{"compound": "H–La pair (neutral atoms, isolated)", "system": "lowest state found, E(AB) − E(A) − E(B)", "method": "scalar-relativistic Hartree-Fock", "remark": "not checked against measurements", "interatomic potential at 0.6 Å [eV]": 92.18, "interatomic potential at 0.7 Å [eV]": 57.79, "interatomic potential at 0.8 Å [eV]": 36.48, "interatomic potential at 0.9 Å [eV]": 23.19, "interatomic potential at 1 Å [eV]": 14.77, "interatomic potential at 1.1 Å [eV]": 9.338}
{"compound": "an isolated pair of neutral Sc and Cr atoms", "system": "lowest electronic state found, relative to the separate atoms", "method": "scalar-relativistic CCSD(T)", "remark": "not checked against measurements", "interatomic potential at 0.25 Å [eV]": 5961.1, "interatomic potential at 0.3 Å [eV]": 3865.5, "interatomic potential at 0.35 Å [eV]": 2588.3, "interatomic potential at 0.4 Å [eV]": 1800.1, "interatomic potential at 0.45 Å [eV]": 1300.5, "interatomic potential at 0.5 Å [eV]": 969.7}
{"compound": "N–Ti pair (neutral atoms, isolated)", "system": "lowest state found, E(AB) − E(A) − E(B)", "method": "scalar-relativistic PBE0", "remark": "not checked against measurements", "interatomic potential at 1.4 Å [eV]": -4.201}
{"compound": "B–Zr pair (neutral atoms, isolated)", "system": "lowest state found, E(AB) − E(A) − E(B)", "method": "scalar-relativistic Hartree-Fock", "remark": "not checked against measurements", "interatomic potential at 0.4 Å [eV]": 853.4, "interatomic potential at 0.45 Å [eV]": 618.7, "interatomic potential at 0.5 Å [eV]": 459.7, "interatomic potential at 0.6 Å [eV]": 269.9, "interatomic potential at 0.7 Å [eV]": 165.6, "interatomic potential at 0.8 Å [eV]": 101.7}
{"compound": "Ca–Tc pair (neutral atoms, isolated)", "system": "lowest state found, E(AB) − E(A) − E(B)", "method": "scalar-relativistic ωB97M-V", "remark": "not checked against measurements", "interatomic potential at 0.6 Å [eV]": 869.1, "interatomic potential at 0.7 Å [eV]": 520.6, "interatomic potential at 0.8 Å [eV]": 307.2, "interatomic potential at 0.9 Å [eV]": 184.0, "interatomic potential at 1 Å [eV]": 114.0, "interatomic potential at 1.1 Å [eV]": 72.32}
{"compound": "N–In pair (neutral atoms, isolated)", "system": "lowest state found, E(AB) − E(A) − E(B)", "method": "scalar-relativistic LDA", "remark": "not checked against measurements", "interatomic potential at 0.45 Å [eV]": 959.5, "interatomic potential at 0.5 Å [eV]": 709.5, "interatomic potential at 0.6 Å [eV]": 391.9, "interatomic potential at 0.7 Å [eV]": 224.2, "interatomic potential at 0.8 Å [eV]": 133.2, "interatomic potential at 0.9 Å [eV]": 81.12}
{"compound": "isolated system of two neutral potassium atoms", "system": "lowest state found, E(AB) − E(A) − E(B)", "method": "scalar-relativistic ωB97M-V", "remark": "not checked against measurements", "interatomic potential at 0.5 Å [eV]": 843.8, "interatomic potential at 0.6 Å [eV]": 518.5, "interatomic potential at 0.7 Å [eV]": 339.8, "interatomic potential at 0.8 Å [eV]": 219.8, "interatomic potential at 0.9 Å [eV]": 143.2, "interatomic potential at 1 Å [eV]": 97.14}
{"compound": "an isolated pair of neutral Cl and Zr atoms", "system": "lowest electronic state found, relative to the separate atoms", "method": "scalar-relativistic Hartree-Fock", "remark": "not checked against measurements", "interatomic potential at 0.6 Å [eV]": 733.4, "interatomic potential at 0.7 Å [eV]": 460.1, "interatomic potential at 0.8 Å [eV]": 299.4, "interatomic potential at 0.9 Å [eV]": 195.8, "interatomic potential at 1 Å [eV]": 126.9, "interatomic potential at 1.1 Å [eV]": 83.72}
{"compound": "Ti–Cr pair (neutral atoms, isolated)", "system": "lowest state found, E(AB) − E(A) − E(B)", "method": "scalar-relativistic MP2", "remark": "not checked against measurements", "interatomic potential at 0.6 Å [eV]": 526.5, "interatomic potential at 0.7 Å [eV]": 280.2, "interatomic potential at 0.8 Å [eV]": 154.5, "interatomic potential at 0.9 Å [eV]": 86.99, "interatomic potential at 1 Å [eV]": 48.35}
{"compound": "Ca–Cr pair (neutral atoms, isolated)", "system": "lowest state found, E(AB) − E(A) − E(B)", "method": "scalar-relativistic CCSD(T)", "remark": "not checked against measurements", "interatomic potential at 2 Å [eV]": 2.417, "interatomic potential at 2.2 Å [eV]": 1.180, "interatomic potential at 2.4 Å [eV]": 0.395, "interatomic potential at 2.6 Å [eV]": -0.069}
{"compound": "Ca–Fe pair (neutral atoms, isolated)", "system": "lowest state found, E(AB) − E(A) − E(B)", "method": "scalar-relativistic LDA", "remark": "not checked against measurements", "interatomic potential at 1.1 Å [eV]": 32.45, "interatomic potential at 1.2 Å [eV]": 18.35, "interatomic potential at 1.3 Å [eV]": 9.664, "interatomic potential at 1.4 Å [eV]": 4.568, "interatomic potential at 1.5 Å [eV]": 1.752, "interatomic potential at 1.6 Å [eV]": -0.006}
{"compound": "He–Mn pair (neutral atoms, isolated)", "system": "lowest state found, E(AB) − E(A) − E(B)", "method": "scalar-relativistic ωB97M-V", "remark": "not checked against measurements", "interatomic potential at 0.6 Å [eV]": 73.39, "interatomic potential at 0.7 Å [eV]": 45.84, "interatomic potential at 0.8 Å [eV]": 29.33, "interatomic potential at 0.9 Å [eV]": 18.89, "interatomic potential at 1 Å [eV]": 12.38, "interatomic potential at 1.1 Å [eV]": 8.389}
{"compound": "N–S pair (neutral atoms, isolated)", "system": "lowest state found, E(AB) − E(A) − E(B)", "method": "scalar-relativistic MP2", "remark": "not checked against measurements", "interatomic potential at 0.35 Å [eV]": 786.3, "interatomic potential at 0.4 Å [eV]": 558.2, "interatomic potential at 0.45 Å [eV]": 408.9, "interatomic potential at 0.5 Å [eV]": 308.6, "interatomic potential at 0.6 Å [eV]": 189.4, "interatomic potential at 0.7 Å [eV]": 118.1}
{"compound": "Tc–Rh pair (neutral atoms, isolated)", "system": "lowest state found, E(AB) − E(A) − E(B)", "method": "scalar-relativistic ωB97M-V", "remark": "not checked against measurements", "interatomic potential at 0.3 Å [eV]": 11338.0, "interatomic potential at 0.35 Å [eV]": 7792.2, "interatomic potential at 0.4 Å [eV]": 5389.7, "interatomic potential at 0.45 Å [eV]": 3806.3, "interatomic potential at 0.5 Å [eV]": 2780.5, "interatomic potential at 0.6 Å [eV]": 1584.6}
{"compound": "C–Ca pair (neutral atoms, isolated)", "system": "lowest state found, E(AB) − E(A) − E(B)", "method": "scalar-relativistic r²SCAN", "remark": "not checked against measurements", "interatomic potential at 1.4 Å [eV]": 2.350, "interatomic potential at 1.5 Å [eV]": 1.007, "interatomic potential at 1.6 Å [eV]": 0.138, "interatomic potential at 1.8 Å [eV]": -1.424, "interatomic potential at 2 Å [eV]": -2.443}
{"compound": "Mg–Lu pair (neutral atoms, isolated)", "system": "lowest state found, E(AB) − E(A) − E(B)", "method": "scalar-relativistic PBE0", "remark": "not checked against measurements", "interatomic potential at 0.25 Å [eV]": 8130.5, "interatomic potential at 0.3 Å [eV]": 5181.7, "interatomic potential at 0.35 Å [eV]": 3430.5, "interatomic potential at 0.4 Å [eV]": 2369.6, "interatomic potential at 0.45 Å [eV]": 1691.0, "interatomic potential at 0.5 Å [eV]": 1230.0}
{"compound": "B–Lu pair (neutral atoms, isolated)", "system": "lowest state found, E(AB) − E(A) − E(B)", "method": "scalar-relativistic ωB97M-V", "remark": "not checked against measurements", "interatomic potential at 1.6 Å [eV]": 2.132, "interatomic potential at 1.8 Å [eV]": -0.098, "interatomic potential at 2 Å [eV]": -1.544}
{"compound": "an isolated pair of neutral Li and Pt atoms", "system": "lowest electronic state found, relative to the separate atoms", "method": "scalar-relativistic ωB97M-V", "remark": "not checked against measurements; lacks spin-orbit coupling, which matters here", "interatomic potential at 0.7 Å [eV]": 124.0, "interatomic potential at 0.8 Å [eV]": 74.28, "interatomic potential at 0.9 Å [eV]": 44.82, "interatomic potential at 1 Å [eV]": 27.07, "interatomic potential at 1.1 Å [eV]": 16.31, "interatomic potential at 1.2 Å [eV]": 9.727}
{"compound": "Rh–Pt pair (neutral atoms, isolated)", "system": "lowest state found, E(AB) − E(A) − E(B)", "method": "scalar-relativistic CCSD(T)", "remark": "not checked against measurements; lacks spin-orbit coupling, which matters here", "interatomic potential at 1.1 Å [eV]": 156.3, "interatomic potential at 1.2 Å [eV]": 97.20, "interatomic potential at 1.3 Å [eV]": 60.76, "interatomic potential at 1.4 Å [eV]": 36.91, "interatomic potential at 1.5 Å [eV]": 21.72, "interatomic potential at 1.6 Å [eV]": 12.15}
{"compound": "H–Ga pair (neutral atoms, isolated)", "system": "lowest state found, E(AB) − E(A) − E(B)", "method": "scalar-relativistic r²SCAN", "remark": "not checked against measurements", "interatomic potential at 0.05 Å [eV]": 6094.9, "interatomic potential at 0.07 Å [eV]": 3831.0, "interatomic potential at 0.1 Å [eV]": 2254.2, "interatomic potential at 0.125 Å [eV]": 1580.8, "interatomic potential at 0.15 Å [eV]": 1160.0, "interatomic potential at 0.2 Å [eV]": 672.7}
{"compound": "As–Cd pair (neutral atoms, isolated)", "system": "lowest state found, E(AB) − E(A) − E(B)", "method": "scalar-relativistic LDA", "remark": "not checked against measurements", "interatomic potential at 0.3 Å [eV]": 9649.1, "interatomic potential at 0.35 Å [eV]": 6476.7, "interatomic potential at 0.4 Å [eV]": 4566.8, "interatomic potential at 0.45 Å [eV]": 3248.8, "interatomic potential at 0.5 Å [eV]": 2311.3, "interatomic potential at 0.6 Å [eV]": 1262.4}
{"compound": "Ru–Bi pair (neutral atoms, isolated)", "system": "lowest state found, E(AB) − E(A) − E(B)", "method": "scalar-relativistic PBE0", "remark": "not checked against measurements", "interatomic potential at 0.9 Å [eV]": 488.6, "interatomic potential at 1 Å [eV]": 311.3, "interatomic potential at 1.1 Å [eV]": 202.6}
{"compound": "Sc–Au pair (neutral atoms, isolated)", "system": "lowest state found, E(AB) − E(A) − E(B)", "method": "scalar-relativistic PBE0", "remark": "not checked against measurements", "interatomic potential at 2.2 Å [eV]": -2.032}
{"compound": "an isolated pair of neutral N and Fe atoms", "system": "lowest electronic state found, relative to the separate atoms", "method": "scalar-relativistic MP2", "remark": "not checked against measurements; far from CCSD(T), as second order isn't enough", "interatomic potential at 1 Å [eV]": 12.89, "interatomic potential at 1.1 Å [eV]": 4.705, "interatomic potential at 1.2 Å [eV]": -0.107, "interatomic potential at 1.3 Å [eV]": -2.802, "interatomic potential at 1.4 Å [eV]": -3.472}